Task: estimate the r²SCAN result for polar orthorhombic (Pca21) HfO2 with Sc on 6.25% of the cation sites and compensating vacancies on 1.56% of the O sites ((111) film at 0% biaxial strain, one quasi-random Hf30Sc2O63 cell, lowest unconstrained path found for polarization reversal in 32 formula units) (remark: not checked against measurements).
Answer: switching barrier 42.6 meV per formula unit

Task: estimate the HSE06 on r²SCAN geometries result for a Zn atom (bonded to 4 O; 3.38 Å from the defect) at an O vacancy holding two H (charge +2; as one H on metal and a hydroxyl; the missing O was bonded to 4 Zn; nearest metals Zn at 1.9 Å, Zn at 1.9 Å, Zn at 2.1 Å, Zn at 3.2 Å and Zn at 3.4 Å) in amorphous In-Zn oxide (In:Zn = 1:3) (remark: such values missed their lab check; a learned potential made the glass).
Answer: quadrupole coupling C_Q of ⁶⁷Zn -15.3 MHz

Task: estimate the GGA-PBEsol result for the band of the C-O stretch of O bonded to C and Rh (one mode per cell) at the reacting site after the step CoCp(CO)2 → Co(C5H5)(CO)* + CO* on bare (111)-oriented Rh (1.0 nm² surface cell) (remark: such values missed their lab check in r2SCAN+rVV10; the product may have lower forms).
Answer: harmonic wavenumber 1456 cm-1

Q: What does r²SCAN molecular dynamics give for the recoil ejection of Br from the surface of pristine Si(100) in the p(2×2) buckled-dimer reconstruction after an uptake of 1.7 Br atoms nm⁻² (outermost Br atom with 1 Br-Si bond to the surface, 4.976 eV recoil along the outward surface normal, 1.18 nm² cell, 0 K, single trajectory)?
A: The magnetic moment within the Br's atomic spheres (at 16 fs) is 0.00 μB, the magnetic moment within the Br's atomic spheres (at 34.28 fs) is 0.00 μB, the magnetic moment within the Br's atomic spheres (at 52.32 fs) is 0.00 μB, the magnetic moment within the Br's atomic spheres (at 80.14 fs) is 0.00 μB, the magnetic moment within the Br's atomic spheres (at 111.94 fs) is 0.41 μB and the magnetic moment within the Br's atomic spheres (at 147.71 fs) is 0.42 μB.

Task: estimate the HSE06 ΔSCF on r²SCAN+rVV10 geometries result for a C atom (in C2H6Ga; bonded to 3 H and Ga, and to Al of the surface) of reacted GaMe3 (split into C2H6Ga (on Al and F) and CH3 (on Al)) on AlN(0001) with a 3:4 ratio of adsorbed F to top-layer Al (surface coverage 1.00 nm⁻²) (remark: not checked against measurements; the slab has an unscreened polarization field; other products may be lower).
Answer: core-level C 1s binding-energy shift (relative to C bonded to 3 H and Ga in gaseous GaMe3) 0.95 eV

Q: What does ωB97M-V/SMD//B3LYP-D4 with 12 explicit outer waters plus a DLPNO-CCSD(T) correction found without them give for the aqueous equilibrium [Au(C2H3N3)(OH)] + C2H2N3⁻ ⇌ [Au(C2H2N3)2]⁻ + H2O (ligand, in any protonation state: 1,2,4-triazole) (remark: the same calculation in ωB97M-V/SMD missed its lab check; the method's mean absolute error on like measurements is 2.3 log units)?
A: The log10 of the binding constant at 25 °C is 13.5.

Q: What does GGA-PBEsol give for the band of the C-H stretch of CH3 bonded to N (the lower in wavenumber of 2 such; one mode per cell) at the reacting site after the step SiMe3(NMe2) → SiMe3* + NMe2* on bare p(2x2) Ge(100) slab with buckled Ge–Ge dimers (1.3 nm² surface cell) (remark: not checked against measurements; the product may have lower forms; rough, from few k-points)?
A: The infrared intensity (per cell, summed over both in-plane directions) is 650 km/mol.

Q: What does optB88-vdW on rev-vdW-DF2 geometries give for an ordered monolayer of the thiol C12H23F3S (R-SH → RS* + ½ H2, R = 12,12,12-trifluorododecyl) on Ta(110) (clean surface) (packing density 4.35 molecules/nm², 1 per supercell) (remark: this kind of calculation missed its lab check; such changes were mostly too negative; noisy by about 0.05 eV)?
A: The change in work function on coating is -1.08 eV.